Simulation summary

We ran r2SCAN on Sr₂PdTiO₆ in Fm3̄m, cubic and found that its energy above the hull (EAH) is 9 meV/atom, its cohesion energy is 5.47 eV atom⁻¹ and its theoretical density is 5.89 g/cm^3.

When Cs₂PbSe₂S in C2/m, monoclinic is calculated with r²SCAN+rVV10, the shortest Pb–Se bond length is 2.55 Å, the shortest Pb–S bond length is 2.59 Å and the shortest Cs–Se bond length is 3.43 Å.

We ran r2SCAN on Sr₂V(PO₄)₃ in C2/c, monoclinic and found that its energy separation between the two highest valence bands is 0.00 eV.

We ran r2SCAN on Fe4Co2GeSi in P-4m2 and found that its site-projected magnetic moment of Co is 1.27 Bohr magnetons, its site-projected magnetic moment of Ge is -0.04 Bohr magnetons and its site-projected magnetic moment of Si is -0.07 Bohr magnetons.

When CuMnIn4S8 in R3m is calculated with r2SCAN, the volume per atom is 21 Å^3/atom.

We ran r2SCAN on TiMoB₂ in Amm2, orthorhombic (remark: metallic, and in good metals electrons carry most of the heat) and found that its Wiedemann–Franz estimate of the electron thermal conductivity in PBEsol at 300 K is 56 W/mK, its K/G is 1.22, its speed of sound (longitudinal) is 9.28 km/s, its transverse speed of sound is 5.81 km/s, its average sound velocity is 6.40 km/s, its Debye temp. is 877 K and its minimum lattice thermal conductivity is 2.5 W/mK.

We ran r²SCAN+U on Na₂LiVF₆ in P2₁/c, monoclinic and found that its energy above the hull (EAH) is 3 meV/atom and its theoretical density is 3.26 g/cm^3.

We ran r²SCAN + SOC on ordered Rb₀.₅Na₀.₅ZnSb in P3̄m1, trigonal and found that its valence-band spin splitting is 0.00 meV, its valence-band spin-splitting constant is 0.00 eV Å, its conduction-band spin splitting Δc is 0.00 meV and its conduction-band spin-splitting coefficient α is 0.00 eV Å.

When Mg₂Pd₅Au in I4/mmm, tetragonal is calculated with r2SCAN, the plasma frequency is 5.17 eV, the square root of the mean-square Fermi velocity is 4.30 ×10⁵ m/s, the bulk resistivity × electron mean free path is 9.76 ×10⁻¹⁶ Ω m², the minimum plasma frequency is 5.09 eV, the ωp,max is 5.31 eV and the ρλ product along the best axis is 9.70 ×10⁻¹⁶ Ω m².

We ran r2SCAN on Li₂MgTiO₄ in I4̄m2, tetragonal and found that its ΔHf is -2.9 eV atom⁻¹.

When La₂Pd₃Sb in P6₃/mmc, hexagonal is calculated with r2SCAN, the main component Vzz of the EFG tensor at La is -0.96 ×10²¹ V/m², the asymmetry parameter of the electric field gradient at La is 0.00, the La quadrupolar coupling magnitude is 4.78 MHz, the highest-frequency La NQR line is 1.03 MHz, the main component Vzz of the EFG tensor at Sb is -5.00 ×10²¹ V/m² and the asymmetry parameter of the electric field gradient at Sb is 0.00.

When ScZr₃ in Imm2, orthorhombic is calculated with r2SCAN, the number of electrons in occupied 3d states per Sc atom is 1.8, the mean energy of the filled scandium 3d states measured from the Fermi level is -1.07 eV, the number of electrons in occupied 4d states per Zr atom is 3.1 and the mean energy of the filled zirconium 4d states measured from the Fermi level is -1.29 eV.